First-principles data

Nd2BiN in P4/nmm, (001) surface, ending in Nd over Bi | r2SCAN+rVV10 | outer atoms move out from slab middle (Nd) -0.05 Å
YScCu in Pnma, (100) face, Cu-terminated, with Sc beneath | DFT (r2SCAN) | outer atoms move out from slab middle (Cu) -0.36 Å